Ba4AgI5 in Immm by r2SCAN+rVV10 → electronic density of states N(E_F) with SO coupling 0.19 per eV per atom
tetragonal Hf2N2O in I4/mmm, Nb_Hf center, in the growth that favours it most by r2SCAN with HSE06 band edges (remark: further charges may be stable) → defect formation energy ΔH_D,q (q = +1, E_F = E_V) -1.32 eV, defect formation energy ΔH_D,q (q = 0, E_F = E_V) 1.11 eV, defect formation energy ΔH_D,q (q = -1, E_F = E_V) 4.55 eV
orthorhombic AuCl3Cs4 in Cmmm by r2SCAN+rVV10 → electric field gradient V_zz at Au 0.52 ×10²¹ V/m², η_Q(Au) 0.97, unsigned quadrupole coupling constant (QCC) of Au 6.93 MHz, highest NQR transition frequency for Au 3.96 MHz
rhombohedral Sb2TeSe2 (0001) deposited on rhombohedral B (01-12) by r2SCAN+rVV10 with HSE06 band edges (remark: this method missed its lab check) → valence band discontinuity ΔE_v (positive if higher in Sb2TeSe2) 0.21 eV
tetragonal BaSr2Zn in I4/mmm by DFT-r2SCAN → magnetic moment per atom 0.0 μ_B/atom
NbCoIrGa in F-43m by DFT-r2SCAN → mean-field transition temperature T_MF 243 K, paramagnetic Curie temperature θ_p 243 K, spin-wave bandwidth 76 meV, spin wave stiffness D 284 meV Å², exchange constant A 3.9 pJ/m
monoclinic Ga2SeTe2 in Cc by r2SCAN+rVV10 → RMS atomic displacement (Ga, a axis, 298 K) 0.117 Å, RMS atomic displacement (Ga, b axis, 298 K) 0.120 Å, √⟨u_c²⟩ of Ga at 298 K 0.111 Å, RMS atomic displacement (Te, a axis, 298 K) 0.128 Å, RMS atomic displacement (Te, b axis, 298 K) 0.120 Å, √⟨u_c²⟩ of Te at 298 K 0.136 Å
rhombohedral ordered Sn0.5Ge0.5Te in R3m, V_Ge (q = 0) center, Ge-rich by r2SCAN+rVV10 (remark: ends as Sn on Ge's site, 4.6 Å from a vacancy of Sn) → defect formation enthalpy ΔH_f -0.4 eV
orthorhombic bismuth telluride in Fmm2, mobile electrons by r2SCAN + spin-orbit coupling (remark: The undoped crystal's own electrons and holes change the coefficient by 10 μV/K or more up to 10¹⁸ per cm³ at 300 K, up to 10¹⁹ at 600 K and up to 10²⁰ at 900 K, and the second set's often at heavier doping and lower temperature too. Those values hang on the gap, and on giving electrons and holes the same relaxation time. r2SCAN usually makes a gap too narrow. HSE06 gives these bands a gap of 0.17 eV) → (S²σ/τ)_max at T = 900 K 22 ×10¹⁰ W/(m K² s)
tetragonal C8H16HgMnN12S8 in I-4 by r2SCAN + spin-orbit coupling → magnetocrystalline anisotropy energy per unit volume 0.010 MJ/m³, E_MCA 0.038 meV per magnetic atom
BaDy2PdO5 in P4/mbm, K on Ba's site, in the growth that favours it most by r2SCAN with HSE06 band edges (remark: further charges may be stable) → formation energy for E_F in the middle of the band gap -0.35 eV
LaSc5 in R32 by DFT-r2SCAN → paramagnetic Curie temperature θ_p 31 K
Hf2Pt3Au3 in R32, 197Au Mössbauer spectrum by DFT-r2SCAN → Au Mössbauer ΔE_Q -3.01 mm/s, electric field gradient V_zz at Au -26.2 ×10²¹ V/m², η_Q(Au) 0.73
TiSi2 (111) [Fddd] on trigonal SiO2 (01-11) by r2SCAN+rVV10 → interface dipole -0.55 eV
Sr2LaF7 in P3m1 by DFT-r2SCAN → valence-band Fröhlich constant 21.1
tetragonal IrPd2Zn5 in I4/mmm by DFT-r2SCAN → electric field gradient V_zz at Ir -9.60 ×10²¹ V/m², η_Q(Ir) 0.00, unsigned quadrupole coupling constant (QCC) of Ir 189 MHz, highest NQR transition frequency for Ir 94.7 MHz
trigonal ordered ZnTe0.8Se0.2 in P3m1, holes by r2SCAN + spin-orbit coupling (remark: The undoped crystal's own electrons and holes change the coefficient by 10 μV/K or more up to 10¹⁸ per cm³ at 900 K, and the second set's often at heavier doping and lower temperature too. Those values hang on the gap, and on giving electrons and holes the same relaxation time. r2SCAN usually makes a gap too narrow. HSE06 gives these bands a gap of 1.22 eV) → maximum S²σ/τ at room temperature for abs(S) ≥ 100 μV/K 1.4 ×10¹⁰ W/(m K² s), maximum S²σ/τ at 600 K for abs(S) ≥ 100 μV/K 7.2 ×10¹⁰ W/(m K² s), maximum S²σ/τ at 900 K for abs(S) ≥ 100 μV/K 17 ×10¹⁰ W/(m K² s)
CuHg2GaS4 in I-4, Mn on Cu's site, in the growth that favours it most by r2SCAN with HSE06 band edges (remark: further charges may be stable) → defect formation energy ΔH_D,q (q = +1, E_F = E_V) -0.67 eV
orthorhombic Au2GeSe4Sr in I222, 197Au nuclear gamma resonance (NGR) spectrum by r2SCAN+rVV10 → Au Mössbauer ΔE_Q -4.26 mm/s, electric field gradient V_zz at Au -40.1 ×10²¹ V/m², η_Q(Au) 0.00
tetragonal OsPtSb2Ti2 in I-42d by DFT-r2SCAN → electric field gradient V_zz at Os 1.36 ×10²¹ V/m², η_Q(Os) 0.00
NiPt2Zn8 in Immm by DFT-r2SCAN → electric field gradient V_zz at Pt 9.90 ×10²¹ V/m², η_Q(Pt) 0.55
BaIrH5 in Pna21, 193Ir Mössbauer spectrum by DFT-r2SCAN → Ir Mössbauer ΔE_Q -4.42 mm/s, electric field gradient V_zz at Ir -28.4 ×10²¹ V/m², η_Q(Ir) 0.23
6R-calcium digermanide, holes by r2SCAN + spin-orbit coupling (remark: The undoped crystal's own electrons and holes change the coefficient by 10 μV/K or more up to 10²⁰ per cm³ at 300 K, up to 10²⁰ at 600 K and up to 10²⁰ at 900 K, and the second set's often at heavier doping and lower temperature too. Those values, of which some even have their sign reversed, hang on the overlap, and on giving electrons and holes the same relaxation time. r2SCAN can close a real gap. HSE06 gives these bands no gap) → (S²σ/τ)_max at T = 600 K 2.4 ×10¹⁰ W/(m K² s)
Sc5IrAg4 in P4/mmm, 193Ir Mössbauer spectrum by DFT-r2SCAN → Ir Mössbauer ΔE_Q -0.71 mm/s, electric field gradient V_zz at Ir -4.63 ×10²¹ V/m², η_Q(Ir) 0.00